DFT results

- HfSiS (001)/cubic HfO2 (110) interface, lattice match 2: r2SCAN+rVV10 shortest interatomic distance across the interface 2.99 Å, interfacial dipole energy -0.238 eV
- ZrW2 (110)/AlGaN2 (100) [wurtzite (11-20)] interface: r2SCAN+rVV10 shortest interatomic distance across the interface 1.91 Å, interfacial dipole energy -0.382 eV
- Au (111)/HfS2 (0001) interface: r2SCAN+rVV10 shortest interatomic distance across the interface 2.90 Å, interfacial dipole energy 0.217 eV
- Ru (0001)/SiC2N4 (111) interface: r2SCAN+rVV10 shortest interatomic distance across the interface 2.14 Å